ωB97M-V/SMD//B3LYP-D4 gives the Ga-As bond-breaking step in wet etching of GaAs (modeled by the Ga(OH)2(H2O)-AsH2 cluster) by liquid water (3 further explicit waters, in pure water, hydrolysis) (remark: this method missed its lab check; the metal has fewer neighbors than in many solids, so may react far more easily than its film; the metal may hold too few waters; ωB97M-V's barriers on metals are below measured ones) a Gibbs free energy of activation ΔG‡ at 25 °C for the greatest climb from the reactants or any previously reached minimum of 77.1 kJ mol⁻¹ and a log10 of the pseudo-first-order Eyring rate constant per bond in s⁻¹ at 25 °C in pure water of -0.7.
ωB97M-V/SMD//B3LYP-D4 gives the aqueous cleavage of the Si-H bond of SiH-H on an edge of a ten-atom cage cut from silicon and capped with H, as on a (100) face (a cluster model of silicon) by OH⁻ with N(CH3)4⁺ (3 further explicit waters, etchant at 1 mol/L, its parts already together, an alternative to the lowest path found, associative path) (remark: this method missed its lab check) a Gibbs free energy of activation ΔG‡ at 25 °C for the greatest climb from the reactants or any previously reached minimum of 59.4 kJ mol⁻¹.
LC-ωPBE-D3(BJ)/SMD//B3LYP-D4 predicts that the aqueous cleavage of the Si-O bond of Si(CH3)2(OH)-OH (a cluster model of a low-k organosilicate) by acid hydrolysis with H3O⁺ (3 further explicit waters, etchant at 1 mol/L, associative path) (remark: this method missed its lab check; probably too high, as the hydronium must stay beside the bond) has a Gibbs free energy of activation ΔG‡ at 25 °C for the greatest climb from the reactants or any previously reached minimum of 80.4 kJ mol⁻¹ and a decadic logarithm of the Eyring–Polanyi rate per bond in s⁻¹ at 25 °C with etchant at 1 mol dm⁻³ of -1.3.
r²SCAN-D4/SMD//B3LYP-D4 gives the aqueous cleavage of the Si-H bond in Si(SiH3)(OH)2-H (Si cluster model) by HF with H3O⁺ (3 further explicit waters, etchant at 1 mol/L, its parts already together, associative path) (remark: this method missed its lab check) a Gibbs free energy of activation ΔG‡ at 25 °C for the greatest climb from the reactants or any previously reached minimum of 49.5 kJ mol⁻¹ and a log10 k (Eyring, per bond, k in s⁻¹, 25 °C, 1 M preassociated etchant) of 4.1.
PBE0-D3(BJ)/SMD//B3LYP-D4 predicts that the aqueous oxidation of the Al-As bond of AlCl2(H2O)-AsH2 (a cluster model of AlAs) by Br2 (3 further explicit waters, etchant at 1 mol/L, multistep oxidation) (remark: this method missed its lab check; rough, as its top isn't a saddle; the metal has fewer neighbors than in many solids, so may react far more easily than its film; the metal may hold too few waters; ωB97M-V's barriers on metals are below measured ones) has a Gibbs free energy of activation ΔG‡ at 25 °C for the greatest climb from the reactants or any previously reached minimum of 4.7 kJ mol⁻¹ and a decadic logarithm of the Eyring–Polanyi rate per bond in s⁻¹ at 25 °C with etchant at 1 mol dm⁻³ of 12.0.
r²SCAN-D4/SMD//B3LYP-D4 predicts that the aqueous cleavage of the Si-N bond of Si(NHSiH3)(NH2)2-NH2 (a cluster model of silicon nitride) by HF with H3PO4 (3 further explicit waters, etchant at 1 mol/L, its parts already together, associative path) (remark: this method missed its lab check; ωB97M-V's Si-N barriers are far below those from measured etch rates) has a Gibbs free energy of activation ΔG‡ at 25 °C for the greatest climb from the reactants or any previously reached minimum of 77.8 kJ mol⁻¹ and a log10 k (Eyring, per bond, k in s⁻¹, 25 °C, 1 M preassociated etchant) of -0.8.
LC-ωPBE-D3(BJ)/SMD//B3LYP-D4 predicts that the aqueous cleavage of the Si-O bond of SiF3-OSiH3 (a cluster model of SiO2) by F⁻ (6 further explicit waters, etchant at 1 mol/L, associative path) (remark: this method missed its lab check) has a Gibbs free energy of activation ΔG‡ at 25 °C for the greatest climb from the reactants or any previously reached minimum of 34.6 kJ mol⁻¹ and a decadic logarithm of the Eyring–Polanyi rate per bond in s⁻¹ at 25 °C with etchant at 1 mol dm⁻³ of 6.7.
LC-ωPBE-D3(BJ)/SMD//B3LYP-D4 predicts that breaking of the Zr-O bond of Zr(OSiH3)2(OH)-OSiH3 by water in aqueous solution (a model cluster for zirconium silicate) (3 further explicit waters, in pure water, hydrolysis) (remark: this method missed its lab check; the metal has fewer neighbors than in many solids, so may react far more easily than its film; the metal may hold too few waters; ωB97M-V's barriers on metals are below measured ones; forms with a further bridge, which can be much lower, were left out) has a Gibbs free energy of activation ΔG‡ at 25 °C for the greatest climb from the reactants or any previously reached minimum of 47.6 kJ mol⁻¹ and a log10 of the pseudo-first-order Eyring rate constant per bond in s⁻¹ at 25 °C in pure water of 4.5.